Calculated properties

amorphous-phase InGaZnO4, O atom (bonded to 2 In and 1 Ga; 2.87 Å from the defect) at an O vacancy holding one H (charge -1; as H on metal; the missing O was bonded to 3 In and 1 Zn; nearest metals Zn at 1.6 Å, In at 1.9 Å, In at 2.4 Å, In at 2.4 Å and Ga at 3.5 Å); DFT-r2SCAN (remark: such values missed their lab check; a learned potential made the glass; metals trap two of the electrons, and in HSE06 such forms are almost never as stable as charge +1); NQCC C_Q for ¹⁷O 5.16 MHz; asymmetry η_Q of the quadrupole coupling tensor 0.58